With GAM, we obtain for tetragonal Ba4SbP [P4/mmm, tetragonal] a mean atomic volume of 44.1 A^3/atom.
With optB88-vdW, we obtain for NbMo5PtIr [Pmm2] a mean atomic volume of 16.0 A^3/atom.
With PBEsol, we obtain for trigonal Al2BP3 [P3m1, trigonal] (biaxially strained by -1.5% in the (0001) plane) a mean atomic volume of 17.0 A^3/atom.
With HSE06, we obtain for tetragonal MgTiGa2 [P4/mmm, tetragonal] a mean atomic volume of 16.2 A^3/atom.